The (110) face of L10 NiPd (P4/mmm, #123) (thickness t = 9.4 Å) was studied in DFT-PBEsol, where its density of electronic states g(E) within roughly 0.2 eV on either side of the Fermi level equals 1.660 states/eV per atom, its spin polarization around the Fermi energy equals -70.73 % and its max. atomic spin moment ms equals 0.896 Bohr magnetons. The (10-10) face of Pt2Al3 (P-3m1, #164) (thickness t = 14.6 Å) was studied in r²SCAN+D3(BJ)-ATM, where its density of electronic states g(E) within roughly 0.2 eV on either side of the Fermi level equals 0.207 states/eV per atom. alpha-iron was studied in DFT-PBE, where its density of electronic states g(E) within roughly 0.2 eV on either side of the Fermi level equals 0.923 states/eV per atom, its mean Fermi velocity ⟨vF⟩ equals 4.121 10⁵ m/s, its spin polarization around the Fermi energy equals 48.03 % and its max. atomic spin moment ms equals 2.175 Bohr magnetons. Experiment gives it an ordered moment of 2.2 μB (bcc, for Fe, 0 K, neutron diffraction). The (10-10) face of hcp scandium (thickness t = 14.4 Å) was studied in DFT (LDA), where its density of electronic states g(E) within roughly 0.2 eV on either side of the Fermi level equals 2.034 states/eV per atom. Within DFT-PBE, the (001) face of iron monoboride (Pnma, #62) (thickness t = 4.0 Å) is found to have a density of electronic states g(E) within roughly 0.2 eV on either side of the Fermi level of 0.388 states/eV per atom, a spin polarization around the Fermi energy of -34.95 % and a max. atomic spin moment ms of 2.323 Bohr magnetons. Ta4SeS (P4mm, #99) was studied in DFT-PBE, where its density of electronic states g(E) within roughly 0.2 eV on either side of the Fermi level equals 0.515 states/eV per atom. The (100) surface of ScAu2 (I4/mmm) (8.8 Å film) was studied in DFT-r2SCAN, where its density of electronic states g(E) within roughly 0.2 eV on either side of the Fermi level equals 0.510 states/eV per atom. Within DFT (LDA), the (110) face of niobium carbide (F-43m, #216) (thickness t = 10.2 Å) is found to have a density of electronic states g(E) within roughly 0.2 eV on either side of the Fermi level of 0.498 states/eV per atom. PtPdSi2 (Pmn21, #31) was studied in DFT-PBE, where its density of electronic states g(E) within roughly 0.2 eV on either side of the Fermi level equals 0.233 states/eV per atom. A free-standing 2D crystal of 1T-titanium diselenide (N = 3 layers) was studied in optB88-vdW, where its density of electronic states g(E) within roughly 0.2 eV on either side of the Fermi level equals 0.239 states/eV per atom. Within DFT (LDA), the (11-20) surface of In2Bi (P-6m2) (5.4 Å film) is found to have a density of electronic states g(E) within roughly 0.2 eV on either side of the Fermi level of 0.456 states/eV per atom. Within DFT-PBEsol, the (110) face of Fe2CoNi (P4/mmm, #123) (thickness t = 4.1 Å) is found to have a density of electronic states g(E) within roughly 0.2 eV on either side of the Fermi level of 0.750 states/eV per atom, a spin polarization around the Fermi energy of -58.27 % and a max. atomic spin moment ms of 2.873 Bohr magnetons. A free-standing 2D crystal of ScNbS4 (P2/m, #10) (1 monolayer) was studied in PBE+D3(BJ), where its density of electronic states g(E) within roughly 0.2 eV on either side of the Fermi level equals 0.104 states/eV per atom. fcc tin was studied in DFT-PBE, where its density of electronic states g(E) within roughly 0.2 eV on either side of the Fermi level equals 0.547 states/eV per atom and its mean Fermi velocity ⟨vF⟩ equals 14.55 10⁵ m/s. Within DFT-PBEsol, the (11-20) surface of AgCuAl (P3m1) (7.0 Å film) is found to have a density of electronic states g(E) within roughly 0.2 eV on either side of the Fermi level of 0.285 states/eV per atom. eta-AuSn4 (Ccce, #68) was studied in revPBE, where its density of electronic states g(E) within roughly 0.2 eV on either side of the Fermi level equals 0.471 states/eV per atom. Within DFT-PBEsol, the (11-20) face of FeNiAs4 (R-3m, #166) (thickness t = 4.1 Å) (remark: doubtful) is found to have a density of electronic states g(E) within roughly 0.2 eV on either side of the Fermi level of 0.791 states/eV per atom. Within DFT (LDA), a sheet of CuClBr (Cm) (3 layers) is found to have a density of electronic states g(E) within roughly 0.2 eV on either side of the Fermi level of 0.761 states/eV per atom. Within r²SCAN+D3(BJ), Lu (P63/mmc) is found to have a density of electronic states g(E) within roughly 0.2 eV on either side of the Fermi level of 1.552 states/eV per atom and a mean Fermi velocity ⟨vF⟩ of 3.238 10⁵ m/s. Within DFT-PBE, the (111) face of MoIr3 (Pm-3m, #221) (thickness t = 11.1 Å) is found to have a density of electronic states g(E) within roughly 0.2 eV on either side of the Fermi level of 0.694 states/eV per atom. A free-standing 2D crystal of TiSSe (P3m1, #156) (N = 5 layers) was studied in optB88-vdW, where its density of electronic states g(E) within roughly 0.2 eV on either side of the Fermi level equals 0.237 states/eV per atom. Within DFT (LDA), a free-standing 2D crystal of Fe2SSe (P21/m, #11) (N = 2 layers) (remark: doubtful) is found to have a density of electronic states g(E) within roughly 0.2 eV on either side of the Fermi level of 0.607 states/eV per atom. Within SCAN, a (11-20)-oriented slab of WTiC2 (thickness ≈ 8 Å, indexed as {110} in the underlying cubic cell) is found to have a density of electronic states g(E) within roughly 0.2 eV on either side of the Fermi level of 0.456 states/eV per atom. The (001) surface of Ta (Pm-3n) (5.9 Å film) was studied in DFT-PBEsol, where its density of electronic states g(E) within roughly 0.2 eV on either side of the Fermi level equals 1.788 states/eV per atom.